F substituting for the O of an O dangling bond backed by a single Al, near the a-Al2O3/monolayer WSe2 interface, 1.2 Å into the amorphous Al2O3 from interface 2 | HISS (remark: one site in one model; the defect moves or rebonds away from this site; includes a wider rearrangement of the stack; not checked against measurements) | passivation reaction energy (negative if exothermic) exchanging atoms with F2 molecules and O2 molecules (Fermi level at mid-gap of monolayer WSe2): -1.38 eV
O dangling bond (backed by two Hf) with F in place of the O near the interface of amorphous HfO2 on monolayer WS2, 1.2 Å into the amorphous HfO2 from interface 1 | HSE06+D3(BJ) (remark: one site in one model; not checked against measurements) | passivation reaction energy (negative if exothermic) exchanging atoms with F2 molecules and O2 molecules (Fermi level at mid-gap of monolayer WS2): -2.05 eV
O dangling bond (backed by one Si) with F in place of the O near the interface of SiO2 on Si0.5Ge0.5(001) strained to Si, 5.5 Å into the amorphous SiO2 from interface 1 | HISS (remark: one site in one model; not checked against measurements) | passivation reaction energy (negative if exothermic) exchanging atoms with F2 molecules and O2 molecules (Fermi level at mid-gap of Si0.5Ge0.5): -2.98 eV